free-standing monolayer 1H-MoS2 at 6% biaxial tension with two S vacancies, one in each face and as close as possible, plus one adsorbed Mo atom, transition state for permeation through the layer by r²SCAN+rVV10 => distance from the sheet's mid-plane 0.00 Å, Bader charge of Mo 0.20 e, Hirshfeld moment of Mo 0.33 μB, net spin moment 2 μB, shortest Mo-Mo distance 2.37 Å, deformation energy of the sheet 0.57 eV
fcc Ir (space group Fm-3m) by RPBE + Boltzmann transport => phonon-limited resistivity at 295 K 5.01 μΩ cm, phonon-limited resistivity at 373 K 6.44 μΩ cm, phonon-limited resistivity at 673 K 11.9 μΩ cm
3R-MoS2, gallium atom occupying a molybdenum lattice site by DD-RSH-CAM => distance from the Ga atom to its nearest neighbour, S (charge 0) 2.44 Å, displacement of the Ga atom from the lattice site (charge 0) 0.01 Å, distance from the Ga atom to its nearest neighbour, S (charge -1) 2.42 Å, displacement of the Ga atom from the lattice site (charge -1) 0.01 Å, distance from the Ga atom to its nearest neighbour, S (charge -2) 2.41 Å, displacement of the Ga atom from the lattice site (charge -2) 0.02 Å
gas-phase reaction Hf(OtBu)4 + H2S → Hf(OtBu)3(SH) + tBuOH by transition-state theory on PBE0-D3(BJ) (remark: not checked against measurements; the saddle lies below the separated products; the barrier from the reactants' complex may be much higher) => log10 of the rate per molecule in s⁻¹ under 100 Pa of the co-reactant (200 °C) -0.2, log10 of the rate per molecule in s⁻¹ under 100 Pa of the co-reactant (300 °C) -0.1, log10 of the rate per molecule in s⁻¹ under 100 Pa of the co-reactant (400 °C) -0.1